DFT results

[MACE-MPA-0 (machine-learned potential)] Ag₄Zn₂Al (space group Cmmm, no. 65), neutral vacancy on the Ag sublattice (VAg) (10-fold site), 28-atom cell, from the pure elements: formation energy E_f = 0.55 eV
[DFT (PBEsol)] In₄Ga₃Sb₇ (space group Imm2, no. 44), neutral vacancy on the Ga sublattice (VGa) (site 3 of 3), 28-atom cell, from the pure elements: formation energy E_f = 2.09 eV